DFT results

Calculations on a (11$\bar{2}$0)-oriented surface of CrAlF$_{6}$ (R$\bar{3}$) (9.9 Å thick film) with r2SCAN+rVV10 (remark: doubtful: it includes the strain energy of another functional's geometry) yield a surface energy of 1.17 J m⁻². With HSE, we obtain for a (11$\bar{2}$0)-oriented surface of ZrHgS$_{2}$ (R$\bar{3}$m) (5.4 Å thick film) an EA of 4.29 eV.